DFT results

Within SevenNet-l3i5 (machine-learned potential), the (010) surface of V3Se4 in C2/m (8.3 Å film) (remark: not the ground state) is found to have a surface energy of 0.70 J/m2. A neutral vacancy on the iron sublattice (V(Fe)) (13-fold site) in Fe6BSi2 in P31m (cell size N_atoms = 27) was studied in HSE06, where its density of states within about 0.4 eV of the Fermi level equals 0.284 states/eV per atom, its spin polarisation near the Fermi level equals -44.48 %, its net spin moment of the cell equals 40.66 μB and its largest spin moment on one atom equals 2.707 μB. Within PBEsol, a (100) slab of ordered In0.4Al0.6P in C2 (13.3 Å thick layer) is found to have a mean distance to the nearest neighbour of 2.398 Å, a distance between the film's outermost nuclei of 12.40 Å and a shortest distance between two atoms of 2.281 Å. Within HSE06, TiNb5Ge3 in R3 is found to have a density of states within about 0.4 eV of the Fermi level of 0.416 states/eV per atom. Within rVV10, CrPd2O6 in C2/m is found to have a volume of 11.6 Å³/atom. The (010) surface of MnB4 in Pnnm (8.0 Å film) was studied in r2SCAN, where its calculated band gap equals 0.00 eV. A (11-20) slab of Na2AgAuTe2 in P-6m2 (4.7 Å thick layer) was studied in PBEsol, where its ionization energy equals 4.29 eV. Within r2SCAN, SrPdSn3 in I4mm is found to have a density of states within about 0.4 eV of the Fermi level of 0.305 states/eV per atom. SrTe3 in P-421m was studied in r²SCAN+rVV10, where its hole mass (harmonic mean over directions) equals 0.785 m_e and its median energy of the optical transitions equals 2.730 eV. The (100) surface of ZnInNO in Pca21 (11.7 Å film) was studied in SOGGA, where its electron affinity equals 4.88 eV. Indium on the niobium site (In(Nb)) in CuAu-type NbIr (1 out of 16) was studied in r2SCAN, where its lattice constant a equals 2.869 Å, its lattice constant c equals 3.862 Å, its mean distance from the doped site to its 12 nearest neighbours equals 2.858 Å and its change in volume per atom equals 0.391 %. Within HISS, chromium on the manganese site (Cr(Mn)) in tetragonal MnN (1 out of 16) is found to have a density of states within about 0.4 eV of the Fermi level of 0.161 states/eV per atom, a spin polarisation near the Fermi level of 18.32 %, a net spin moment of the cell of 0.639 μB and a largest spin moment on one atom of 3.774 μB.